Simulation summary

Q: What does r2SCAN molecular dynamics give for the recoil ejection of HfF4 from the surface of amorphous HfO$_2$ bearing F, in a rearranged configuration (outward-normal kick to the whole HfF$_4$ group incl. shared ligands, 2 Hf-O and 3 F-Hf bonds to the surface, Hf 1.90 Å below the highest atom, 1.19 nm² cell, 0 K) (remark: not checked against measurements; may be off, as the trajectory didn't conserve energy well; a learned potential made the glass; the threshold for a recoil of one of its atoms alone could be quite different)?
A: The threshold recoil energy is 11.5 eV and the ratio of the threshold recoil energy to the frozen-atom removal energy is 0.89.

Q: What does r2SCAN molecular dynamics give for the recoil ejection of SiI from the surface of H-terminated Si(100)-(2×1) (initially one H per dimer atom) with 0.8 H atoms per nm² replaced by I (entire SiI fragment knocked perpendicularly away from the surface, initially held by 3 Si–Si bonds with its Si atom 2.29 Å lower than the highest atom, lateral cell area 1.18 nm², 0 K) (remark: this method missed its lab check on differences between elements' cohesive energies; a weaker kick already tears the group apart; the threshold for a recoil of one of its atoms alone could be quite different)?
A: The threshold recoil energy is 32.1 eV and the ratio of the threshold recoil energy to the frozen-atom removal energy is 5.00.